Crystal & System & Theory & Remark & Atomic s spin population ρ$_{s}$ in the PAW sphere [electrons] & n$_{p}$↑ − n$_{p}$↓ within the atomic PAW sphere [electrons] & net spin of d character in the atom's projector augmented-wave sphere [electrons] \\
\hline
amorphous InGaZnO4 of low density (4.75 g/cm³) & In atom (neighbours O at 2.05, 2.09, 2.10 and 2.16 Å; H at 2.25 Å; nearest metal Ga at 3.23 Å; 2.25 Å from the defect) at an O vacancy holding one H (charge 0; as H on metal; the missing O was bonded to 2 In and 1 Ga; nearest metals Ga at 1.6 Å, In at 2.3 Å, In at 3.2 Å, Ga at 3.3 Å and In at 3.6 Å) & HSE06 on r²SCAN geometries & a learned potential made the glass; this form is never the stable one in HSE06 & 0.011 & 0.006 & 0.001 \\